First-principles data

- Mg2MnCl6 in C2/m, monoclinic, spins alternating (001) planes: DFT-LDA (remark: doubtful: it includes the strain energy of another functional's geometry) E − EFM (FM-initialized reference) -0.65 meV per Mn atom
- Ta2Pt2S6TeSe in Cm, monoclinic: DFT (PBEsol) density of states N(E) averaged over approximately EF ± 0.4 eV 0.363 states/eV per atom
- CsScTe2 in P6_3/mmc, hexagonal: mTASK conduction-band effective mass 0.68 m_e
- BaVCoP2 in I-4m2, tetragonal, at 6 GPa: LAK density of states N(E) averaged over approximately EF ± 0.2 eV 0.466 states/eV per atom, spin polarization near the Fermi level -34.81 %, maximum site-projected spin moment 1.379 Bohr magnetons